Computed values

We ran HSE06+SOC on Al0.8125Ga0.1875N/In0.25Al0.1875Ga0.5625N on GaN(0001) and found that its conduction band lineup (In₀.₂₅Al₀.₁₈₇₅Ga₀.₅₆₂₅N measured from Al₀.₈₁₂₅Ga₀.₁₈₇₅N) is -1.48 eV, its calculated band gap Eg of Al₀.₈₁₂₅Ga₀.₁₈₇₅N is 4.67 eV and its calculated band gap Eg of In₀.₂₅Al₀.₁₈₇₅Ga₀.₅₆₂₅N is 2.68 eV.